DFT results

Crystal, Symmetry, System, Method, Remark, Result
tetragonal ordered Ga0.5Al0.5Sb, "P-4m2, No. 115", "Co_{i}, atomically ordered alloy", HSE, this charge state isn't settled, "distance from the Co atom to its nearest neighbour, Al (charge +1) 2.62 Å"
reaction Zr(CH3CH(CH2)CH3)CpCl2* + H* → ZrCpCl2* + CH3CH(CH3)CH3* on Al-terminated D023-ZrAl3(110), -, -, optB88-vdW//rev-vdW-DF2, this method puts whole depositions too far uphill, reaction energy (each species adsorbed separately) -1.00 eV
gaseous Mn(SiH3)(CO)5, -, name: pentacarbonyl(silyl)manganese, ωB97M-V without VV10//ωB97X-D3(BJ), not checked against measurements, mean static electronic polarizability 19.4 Å³
"gallium zinc oxide (amorphous, 5 Ga per 1 Zn)", -, "Ga atom (with a share of the trapped electrons; neighbours O at 1.92, 1.92, 2.11 and 2.27 Å; nearest metal Ga at 2.43 Å; 1.69 Å from the defect) at an O vacancy holding one H (charge -1; as H on metal; the missing O was bonded to 3 Ga and 1 Zn; nearest metals Ga at 1.6 Å, Ga at 1.7 Å, Ga at 2.3 Å, Zn at 2.6 Å and Ga at 3.4 Å)", HSE06 on r2SCAN geometries, such values missed their lab check; a learned potential made the glass; metals trap two of the electrons, quadrupole coupling C_Q of ⁷¹Ga -28.4 MHz; field-gradient asymmetry η 0.83